Simulation summary

compound; space group; case; functional; remark; result
hafnium germanate; P2₁/c; -; DFT (PBE); -; "hole eff. mass (directional harmonic avg.) 1.874 m_0; Voigt–Reuss–Hill shear modulus 106.9 GPa; Young's modulus (Voigt–Reuss–Hill average) 273.1 GPa; Voigt-Reuss-Hill Poisson ratio ν_VRH 0.277; polycrystalline longitudinal elastic wave velocity vl 6.670 km/s"
sodium manganese trifluoride; Pm3̄m; -; TPSS; doubtful; hole eff. mass (directional harmonic avg.) 2.879 m_0
KInP₂S₇; C2; -; DFT (PBEsol); doubtful; hole eff. mass (directional harmonic avg.) 1.071 m_0
GeSn3Zn2O6; P4mm; -; rev-vdW-DF2; -; hole eff. mass (directional harmonic avg.) 0.862 m_0
LaAl2ScO6; P3m1; -; WC; doubtful; hole eff. mass (directional harmonic avg.) 1.348 m_0
Ta₂S₅; Pbam; -; RPBE; doubtful; hole eff. mass (directional harmonic avg.) 0.681 m_0
Mg₂Cd₂CaZnSe₆; Cm; -; DFT (PBEsol); -; "hole eff. mass (directional harmonic avg.) 0.458 m_0; Voigt–Reuss–Hill shear modulus 11.39 GPa; Young's modulus (Voigt–Reuss–Hill average) 31.63 GPa; Voigt-Reuss-Hill Poisson ratio ν_VRH 0.389; polycrystalline longitudinal elastic wave velocity vl 3.811 km/s"
BiIn₂GaSe₆; R3; under +5.4% shear between [112̄0] and [0001]; PBE+D3(BJ); doubtful; hole eff. mass (directional harmonic avg.) 0.579 m_0
Be₂YN₂Cl; P6̄m2; -1.6% biaxial strain parallel to (0001); DFT-LDA; doubtful; hole eff. mass (directional harmonic avg.) 1.030 m_0
PbHgTe2; P3m1; -; vdW-DF-cx; -; hole eff. mass (directional harmonic avg.) 0.435 m_0
SrSn3O4; Cm; -; vdW-DF-cx; doubtful; hole eff. mass (directional harmonic avg.) 1.038 m_0
cadmium fluoride; P4₂/mnm; +2.4% biaxial strain parallel to (001); DFT (PBE); doubtful; hole eff. mass (directional harmonic avg.) 1.570 m_0